Calculated properties

monolayer MoS2 with 5.7 F per nm² adsorbed, reaction F(g) → F(surface), 1.40 nm² cell | r²SCAN+rVV10 (remark: not checked against measurements; a rebuilt layer, which a real surface needn't reach; its electronic state is in doubt) | mean reaction energy (from zero up to this coverage): -2.77 eV